Task: estimate the DFT-PBE result for AuHg<sub>3</sub> (Pm-3m).
Answer: DOS within ~0.2 eV of E<sub>F</sub> 0.419 states/eV per atom